Computed values

Al2TiO5 [Cmc21] by r2SCAN+U → net spin moment 0.00 μB per atom